Formula	Symmetry	Theory	Calculated band gap E_g [eV]
cubic ZnZr3	Pm-3m	SG4	0.00